Calculated properties

monoclinic AlScGaInO6 (#8)
functional: PBEsol
calculated electronic band gap: 2.68 eV

tetragonal VCaBaO4 (#107), +1.5% biaxial strain parallel to (100)
functional: PBEsol
V/N: 13.5 A^3/atom